Compound	Space group	System	Theory	Remark	Result
intermetallic CaHg2	#191	cell and coordinates from the r²SCAN meta-GGA	r²SCAN + Boltzmann transport with a constant mean free path	this method missed its lab check	effective carrier density derived from the magnitude of the averaged Hall coefficient at 295 K 2.02 ×10²² cm⁻³; Hall mobility per nm of mean free path at 295 K 1.95 cm2/V·s
slab of Mo(110) with preadsorbed O (0.50 ML, 2×1 pattern, threefold hollow positions) and 7.2 F atoms subsequently adsorbed per nm²	-	removal of one surface atom as MoOF4(g), surface unit cell of 1.12 nm²	rev-vdW-DF2//r²SCAN+rVV10	not checked against measurements; a rebuilt layer, which a real surface needn't reach; an upper bound	minimum removal energy over the sites sampled, any ligands coming from the surface 5.13 eV
rock-salt TiC	Fm-3m	Cu on Ti's site	DFT (r2SCAN)	not checked against measurements	relaxation volume -0.8 Å3; slope of the defect formation energy versus biaxial strain in the (001) plane (tensile positive) 20 meV/%; slope of defect formation energy vs. axial tensile strain, uniaxial stress in the [100] direction 8 meV/%
GeHF + H channel of gas-phase GeH2F dissociation	-	-	PBE0-D3(BJ)//ωB97X-D3(BJ)	not checked against measurements	BDE at 0 K 1.86 eV
hafnium oxide HfO2	#14	baddeleyite phase, a < b < c, β = 100°, uniaxial compression along [001], all other stress components relaxed	RPBE	-	compressive Cauchy stress at a compressive strain of 12% 21.7 GPa; compressive Cauchy stress at a compressive strain of 14% 24.1 GPa; compressive Cauchy stress at a compressive strain of 16% 25.6 GPa; compressive Cauchy stress at a compressive strain of 18% 31.8 GPa; compressive Cauchy stress at a compressive strain of 19% 36.6 GPa
*CH3CH2CH2C → *CH3CH2CHC + *H on theta-CuAl2(001) (Al-terminated)	-	-	harmonic transition-state theory on r²SCAN+rVV10//rev-vdW-DF2	the same calculation in rev-vdW-DF2 missed its lab check on barriers; the surface itself rearranges	log10(k_f/s⁻¹) at 200 °C 1.5; log10(k_f/s⁻¹) at 300 °C 3.5; log10(k_f/s⁻¹) at 400 °C 5.0; log₁₀(k_−1/s⁻¹), reverse step, per site with θ = 1 for each reacting adsorbate, T = 300 °C 7.5
gas-phase reaction WCl5 + SiH(OSiH3)3 → W(Si(OSiH3)3)Cl4 + HCl	-	second reactant: a molecular model of a hydride; surface modeled: silica	transition-state theory with Eckart tunneling on PW6B95-D3(BJ)//ωB97X-D3(BJ)	not checked against measurements; another of the model's groups binds in the highest saddle, which may lie too low; strong spin-orbit coupling is left out	log10 rate constant (cm3 molecule-1 s-1, 100 °C, high-P limit) -28.0; log10 rate constant (cm3 molecule-1 s-1, 200 °C, high-P limit) -25.4; log10 rate constant (cm3 molecule-1 s-1, 300 °C, high-P limit) -23.6; log10 rate constant (cm3 molecule-1 s-1, 400 °C, high-P limit) -22.3
Ge vacancy near the interface of pseudomorphic Si0.5Ge0.5 on Si(001)	-	z = 0.7 Å into Si0.5Ge0.5, with z = 0 at interface 1, site surrounded by 1 Ge and 3 Si nearest neighbours	hybrid DFT (HSE06)	one site in one model; shallow levels aren't counted; a nearby site is lower; a lower state of another sort isn't counted; includes a wider rearrangement of the stack	lowest-energy charge state with the Fermi level at the Si0.5Ge0.5 valence band edge 0.00 e; stable charge state at the CBM of Si0.5Ge0.5 -2 e
α-cristobalite SiO2(101) slab with single (Q3) silanols at a coverage of 4.9 nm⁻²	-	C atom (in a molecule with no bond to the surface; bonded to 3 H and N; one of 6 alike) of intact adsorbed HfCp(NMe2)3, surface coverage 0.61 nm⁻²	r²SCAN+rVV10	-	smallest bonded C–H distance 1.09 Å; maximum C–H bond length 1.10 Å; C-N bond distance 1.45 Å; height h above the top non-H atom of the adsorbate-free slab 4.9 Å
L12 Al3Sc	-	Ag_Al	DFT (r2SCAN)	not checked against measurements	relaxation volume 2.3 Å3; minimum dE_f/dε over defect orientations for biaxial tensile strain in the (001) plane -36 meV/%; biaxial strain coefficient of the defect formation energy ((001) plane, tensile positive), highest value over all orientations -15 meV/%; strain sensitivity of the defect formation energy under [100] uniaxial tensile stress, signed minimum over orientations -15 meV/%; highest slope of formation energy vs. tensile strain among defect orientations, uniaxial stress along [100] 3 meV/%
single Ru adatom on monolayer MoS2 under 1.5% of biaxial tension	-	-	HSE06//r²SCAN+rVV10	the same calculation in r2SCAN+rVV10 missed its lab check on barriers	lowest hopping diffusion barrier 0.810 eV
diamond-cubic Ge	Fd-3m	V migration by the interstitial mechanism, path: the lowest for long-range travel, charge +2	DFT-PBEsol	the same calculation in r2SCAN missed its lab check	minimum eigenvalue of ΔP_ij = P_ij(saddle) − ⟨P_ij(ground state)⟩, averaged over orientations, P being the elastic dipole tensor (positive for expansion) 3.1 eV; intermediate principal value of the saddle-point elastic dipole tensor relative to the orientation-averaged ground state (positive = expansive) 3.1 eV; maximum eigenvalue of the elastic dipole difference P_saddle − ⟨P_gs⟩, with ⟨ ⟩ the average over orientations (positive = expansive) 7.6 eV
gaseous TiCl3(OH2)	-	name: aquatrichlorotitanium	ωB97M-V//ωB97X-D3(BJ)	not checked against measurements	first adiabatic ionization energy 7.82 eV
AlN(0001) surface terminated by NH2 on three quarters of the top Al and by NH3 on the remaining quarter	-	reaction N-H* + Ru(PhEt)(Et-chd) → N-Ru(PhEt)(Et-chd·H)* (Ru(PhEt)(Et-chd) = (1-ethyl-1,4-cyclohexadiene)(ethylbenzene)ruthenium), 1.00 nm² surface unit cell	optB88-vdW//r²SCAN+rVV10	r2SCAN+rVV10 missed its lab check on barriers; a lower path may exist; crowded by its periodic images; the polar slab has an unscreened field	activation energy from the adsorbed state 2.73 eV
nitrogen incorporated in place of oxygen in an amorphous Ga-Zn-O network (Ga-to-Zn ratio of 1 to 5)	-	n-type limit (E_F at the CBM), ½N2 and ½O2 reservoirs, O site with pre-defect bonds to Zn of 1.90, 1.95, 1.99 and 2.06 Å	DD-PBE0	a learned potential made the glass; not checked against measurements, and a related check on crystals missed; one site in one model	formation energy in charge state +1 6.55 eV; formation energy in charge state -1 3.11 eV
gaseous ZnEt2(NMe3)	-	name: diethyl(trimethylamine)zinc	ωB97X-D3(BJ)	-	center-to-ligand Zn-C separation 1.983 Å; Zn–N distance 2.294 Å; C–Zn–C angle 155 deg; carbon–zinc–nitrogen angle 102 deg